Simulation summary

We ran HSE06 on Mg<sub>3</sub>Mn<sub>2</sub>N<sub>4</sub> in C2/m, no. 12 and found that its formation energy from the elements is -0.62 eV/atom.
When Cd<sub>4</sub>MnTeSe<sub>4</sub> in I-4, no. 82 is calculated with r²SCAN+rVV10, the formation energy from the elements is -0.71 eV/atom.
We ran r²SCAN0 on quartz (silicon dioxide) in P3<sub>2</sub>21, no. 154 and found that its formation energy from the elements is -3.10 eV/atom. When SiO2 (P3221) is measured, the formation enthalpy is -910.7 kJ/mol (alpha quartz, single crystal, 298.15 K).
When MnFe<sub>3</sub>PtB<sub>4</sub> in P4<sub>2</sub>mc, no. 105 is calculated with r2SCAN, the formation energy from the elements is -0.30 eV/atom.
When ZrCu<sub>3</sub> in P2<sub>1</sub>/c, no. 14 (no spin) is calculated with r2SCAN, the formation energy from the elements is -0.16 eV/atom.
When Zn<sub>2</sub>OSe in P2<sub>1</sub>, no. 4 is calculated with r²SCAN+rVV10, the formation energy from the elements is -1.20 eV/atom.
We ran r2SCAN on Sc<sub>3</sub>MoN<sub>5</sub> in P6<sub>3</sub>/mmc, no. 194 and found that its formation energy from the elements is -1.37 eV/atom.
We ran r²SCAN+U on La<sub>2</sub>CuGaO<sub>6</sub> in R32, no. 155 and found that its formation energy from the elements is -2.65 eV/atom.
We ran r²SCAN+U on Bi<sub>2</sub>FeO<sub>6</sub> in P-3, no. 147 and found that its formation energy from the elements is -1.20 eV/atom.
When MnCoNi<sub>2</sub>Ge<sub>2</sub> in P-3m1, no. 164 is calculated with r2SCAN, the formation energy from the elements is -0.25 eV/atom.
When MgVBe<sub>2</sub> in Pmm2, no. 25 is calculated with r2SCAN, the formation energy from the elements is -0.14 eV/atom.
We ran r2SCAN on Hf<sub>3</sub>ZrCrFeAl<sub>6</sub> in Pm, no. 6 and found that its formation energy from the elements is -0.45 eV/atom.
When Y<sub>4</sub>GaN<sub>5</sub> in P2/m, no. 10 is calculated with r2SCAN, the formation energy from the elements is -1.58 eV/atom.
We ran r²SCAN+rVV10 on Au<sub>2</sub>CmBr<sub>5</sub> in P-1, no. 2 and found that its formation energy from the elements is -1.05 eV/atom.
When IrSF in P4<sub>1</sub>, no. 76 is calculated with r²SCAN+rVV10, the formation energy from the elements is -0.79 eV/atom.
We ran PBEsol on MgTi<sub>2</sub>VN<sub>4</sub> in R-3m, no. 166 and found that its formation energy from the elements is -1.51 eV/atom.
When CoRh3O6 in C2/m is calculated with r²SCAN+U, the formation energy from the elements is -0.94 eV/atom.
When Cu<sub>2</sub>Zn<sub>2</sub>O<sub>3</sub> in I4<sub>1</sub>/amd, no. 141 is calculated with r2SCAN, the formation energy from the elements is -0.99 eV/atom.
When CuRuO4 in P21/c is calculated with r²SCAN+rVV10, the formation energy from the elements is -0.89 eV/atom.
When FeScTaO5 in Pbca is calculated with r²SCAN+U, the formation energy from the elements is -3.03 eV/atom.
When Fe<sub>3</sub>Co<sub>2</sub>Ga<sub>3</sub> in R3m, no. 160 is calculated with r2SCAN, the formation energy from the elements is -0.07 eV/atom.
We ran r2SCAN on Ba2CuSe3 in P4/nmm and found that its formation energy from the elements is -1.48 eV/atom.
When Al5C3N in P63mc is calculated with r2SCAN, the formation energy from the elements is -0.48 eV/atom.
When Ti<sub>2</sub>MnFeRuCu in P4/nmm, no. 129 is calculated with r2SCAN, the formation energy from the elements is -0.36 eV/atom.
When MgHfS<sub>2</sub> in P6<sub>3</sub>/mmc, no. 194 is calculated with r²SCAN+rVV10, the formation energy from the elements is -1.62 eV/atom.
We ran r2SCAN on Nb<sub>5</sub>Fe<sub>3</sub> in Cmmm, no. 65 and found that its formation energy from the elements is 0.09 eV/atom.
When AlIrO<sub>3</sub> in R3c, no. 161 is calculated with r2SCAN, the formation energy from the elements is -1.87 eV/atom.
When Mo5N4 in Cmmm is calculated with r2SCAN, the formation energy from the elements is -0.42 eV/atom.
When Ba<sub>2</sub>Sc<sub>2</sub>Se<sub>5</sub> in C2/m, no. 12 is calculated with r2SCAN, the formation energy from the elements is -2.10 eV/atom.
We ran r²SCAN+rVV10 on CoAu<sub>2</sub>Te<sub>5</sub> in P2<sub>1</sub>/m, no. 11 and found that its formation energy from the elements is -0.07 eV/atom.
We ran r²SCAN+rVV10 on NiAs<sub>2</sub>S<sub>4</sub> in C2/m, no. 12 and found that its formation energy from the elements is -0.24 eV/atom.
We ran r²SCAN+U on Lu2NiO5 in Immm and found that its formation energy from the elements is -2.57 eV/atom.